1. Y3Sc3C2 (yttrium scandium carbide) [C2, No. 5]: r2SCAN+SOC formation energy -0.33 eV/atom
2. Co3Te4 (cobalt telluride) [R-3m, No. 166], neutral Co interstitial (Co_i), 28-atom cell, Co-rich: PET-OMat-S (machine-learned potential) (remark: doubtful: it includes the strain energy of another functional's geometry) E_form 0.42 eV
3. Y3MnAl3Ge2 (yttrium manganese aluminum germanide) [P-62m, No. 189]: DFT-PBEsol (remark: not the ground state) average volume per atom 19.1 Å3/atom
4. ZnAlAsSe [R3m, No. 160]: DFT-PBEsol B0 68 GPa